Ga4N2PAs in P3m1, +2.25% uniaxial strain along [0001] by DFT-PBE → mean transverse strain -0.504 %